DFT results

Within MACE-MPA-0 (machine-learned potential), MgY2InO (No. 123) (remark: doubtful: the cell and its end members may not have kept one structure) is found to have a mixing energy relative to MgY3O and MgIn3O in the Pm-3m structure of -176.4 meV per atom.